Task: estimate the HSE06 result for Cd5STe4 in Imm2.
Answer: volume 33.1 Å³ per atom

Task: estimate the r²SCAN result for the (001) surface of NiHf2C in Cmcm (10.1 Å film).
Answer: mean distance to the nearest neighbour 2.288 Å, distance between the film's outermost nuclei 8.959 Å and shortest distance between two atoms 2.130 Å

Task: estimate the HISS result for TiHf2TaSe8 in C2/m.
Answer: density of states within about 0.4 eV of the Fermi level 0.257 states/eV per atom

Task: estimate the r²SCAN result for the (100) surface of CuEuOSe in P4/nmm (3.9 Å film).
Answer: surface energy 0.62 J/m²

Q: What does r2SCAN+rVV10 give for neutral O at an interstitial site in TaTiVC3 in P3m1 (24-atom cell, from the pure elements)?
A: The formation energy is 2.62 eV.

Q: What does AM05 give for Cu4Ge2Te5Se in P1?
A: The density of states within about 0.4 eV of the Fermi level is 0.277 states/eV per atom.

Q: What does HISS give for the (11-20) surface of NiPt2PdGe2 in P3m1 (8.0 Å film) (remark: doubtful: it includes the strain energy of another functional's geometry)?
A: The surface energy is 1.64 J/m².

Q: What does HSE06 give for a Nb atom occupying a Ru lattice site in Ru2Ag3LiO6 in C2/m (1 in 6)?
A: The density of states within about 0.4 eV of the Fermi level is 0.004 states/eV per atom, the net spin moment of the cell is 9 μB and the largest spin moment on one atom is 1.345 μB.